[optB88-vdW] 1T-tantalum(IV) sulfide in P3̄m1, No. 164, Pb-on-Ta substitution, 5.56% Pb (remark: doubtful: the cells may differ in a second way, such as a distortion that only some of them made, so their differences needn't come from the stated change): density of electronic states g(E) within roughly 0.4 eV on either side of the Fermi level = 0.389 states/eV per atom
[SOGGA] Cu₂InSn(001) in Pmmn, No. 59, 14.2 Å film: calculated band gap = 0.0 eV
[r2SCAN+rVV10] NbSnZr in I4/mmm, No. 139, Pb-on-Sn substitution, 1 in 10: density of electronic states g(E) within roughly 0.4 eV on either side of the Fermi level = 0.553 states/eV per atom
[MACE-MPA-0 (machine-learned potential)] Ir₂Ta in Cmmm, No. 65: lowest zone-centre optic mode frequency (negative when imaginary) = 76.62 1/cm
[PBEsol] SrFeCoSi2 in I-4m2, (100) surface, 5.9 Å film: net magnetic moment μ = 0.3 μB per atom
[r2SCAN-L] PtSeTe in C2/m, No. 12, neutral vacant Pt site (next to 3 Se and 3 Te), 36-atom cell, from the pure elements (remark: doubtful: it includes the strain energy of another functional's geometry): formation enthalpy = 1.7 eV
[r2SCAN] Ba₂CuGa₇ in C222, No. 21, Sn-on-Ga substitution (site 1 of 5), 1 in 21: a-axis length = 6.369 angstrom, cell length b = 6.388 angstrom, c = 10.85 angstrom, average distance from the dopant site to its 4 nearest neighbors = 2.727 angstrom, lattice volume change on a per-atom basis = 1.364 %
[r2SCAN] MoSiTa(100) in Pnma, No. 62, 13.6 Å film: average nearest-neighbor distance ⟨dNN⟩ = 2.505 angstrom, slab thickness between the outermost nuclei = 12.36 angstrom, shortest nearest-neighbor distance = 2.364 angstrom